DFT results

MgPtZnZr (space group F-43m) was studied in DFT (r2SCAN), where its unscreened plasma energy of free electrons equals 3.17 eV, its lowest plasmon equals 13.75 eV, its sunlight absorbed by an opaque piece equals 46 %, its daylight through a 10 nm film equals 26 % and its mean interband ε2 from 800 to 2500 nm equals 33.
Within DFT (r2SCAN), BLiO3Rb2 (space group C2) is found to have an electron density of states mass of 0.49 m_e, an effective density of conduction states at 300 K of 8.6e+18 per cm³, a distance to the next conduction band of 1.66 eV, a hole mass of 15 m_e, a hole density of states mass of 21 m_e and an effective density of valence states at 300 K of 2.4e+21 per cm³.
SrZnSi2 (space group Cmcm) was studied in DFT (r2SCAN), where its nearest neighbours (Si–Si) equals 2.40 Å, its nearest neighbours (Zn–Si) equals 2.44 Å and its nearest neighbours (Sr–Si) equals 3.26 Å.
Ge2Pd2U (space group I4/mmm) was studied in DFT (r2SCAN), where its formation energy equals -0.60 eV/atom.